| Compound | Case | Functional | Remark | Conduction band minimum below the vacuum level [eV] |
|---|---|---|---|---|
| BiAsSe2Te | sheet, +2% biaxial strain in its plane | TPSS | doubtful | 5.2 |
| WSSe | 2D sheet, in-plane ε_xx = ε_yy = +1% | PBE | doubtful | 4.3 |
| BiSbTe3 | sheet | BLYP | doubtful | 4.3 |
| Sb2O2ClBr | 2D sheet, uniaxial strain ε_yy = +1.2%, y in-plane and ⊥ shortest lattice vector | PBEsol | - | 4.9 |
| Ga2SeS | sheet, +2% uniaxial strain along a shortest lattice vector, other dimensions held | revTPSS | doubtful | 4.0 |
| Al2SeS | 2D sheet | HSE06@PBE | doubtful | 3.6 |
| Sn2SeS3 | 2D sheet | r2SCAN | - | 5.3 |
| tungsten molybdenum oxide (WMoO4) | 2D sheet | r2SCAN+rVV10 | - | 5.6 |
| titanium tin selenide (TiSn2Se6) | 2D sheet, uniaxial ε = +3% along the shortest lattice translation | PBEsol | - | 5.8 |
| HfS3 (hafnium trisulphide) | 2D sheet, in-plane ε_xx = ε_yy = +1.6% | r2SCAN | - | 4.7 |
| MoS2 (moly disulfide) | 2D sheet, in-plane ε_xx = ε_yy = -0.8% | revPBE | - | 3.9 |
| tungsten molybdenum sulfide (WMoS4) | 2D sheet, uniaxial strain ε_yy = -1.5%, y in-plane and ⊥ shortest lattice vector | r2SCAN | - | 4.2 |
| Ge2SbAlS5 | 2D sheet, in-plane ε_xx = ε_yy = -1.6% | HSE06 | doubtful | 4.1 |
| tin bismuth telluride (SnBi2Te4) | 2D sheet | r2SCAN | - | 4.2 |
| indium gallium telluride (InGaTe2) | 2D sheet | PBE+D3 | - | 4.0 |
| tin zirconium selenide (Sn2ZrSe6) | 2D sheet | r2SCAN | - | 5.5 |
| Tl2Ga2SeSTe2 | 2D sheet | PBEsol | doubtful | 4.1 |
| vanadium rhenium sulfide (VReS4) | 2D sheet, uniaxial Δa/a_0 = +4.5% at fixed transverse dimensions, with a the shortest lattice vector | optB88-vdW | - | 4.9 |
| GeBi2Te4 | 2D sheet | HSE06@PBE | - | 3.9 |
| ScTeCl | 2D sheet, in-plane ε_xx = ε_yy = +3% | HSEsol | doubtful | 3.3 |
| cadmium indium aluminum sulfide (CdInAlS4) | 2D sheet | PBE+D3(BJ) | doubtful | 4.4 |
| SnGeSSe3 | 2D sheet | revPBE | doubtful | 5.5 |
| As (arsenic) | 2D sheet, uniaxial strain ε_yy = +3%, y in-plane and ⊥ shortest lattice vector | revTPSS | - | 3.8 |
| ZrSe2 (zirconium(IV) selenide) | 2D sheet, lattice fixed to that of PtSe2 | RPBE | - | 5.0 |
| CrOBr (chromium oxide bromide) | 2D sheet | WC | - | 4.6 |
| GaBCO | 2D sheet | PBEsol | doubtful | 4.7 |
| VSeTe | 2D sheet | HSE06 | doubtful | 5.3 |
| GeS | sheet, +1% biaxial strain in its plane | PBE | - | 3.3 |
| BaSiCS | 2D sheet | r2SCAN | doubtful | 5.0 |
| ScSb3Te6 | sheet | PBEsol | doubtful | 4.6 |
| CdCl2 (cadmium dichloride) | 2D sheet | vdW-DF2 | - | 4.9 |
| Si2AsP | sheet, +2% biaxial strain in its plane | PBEsol | doubtful | 4.1 |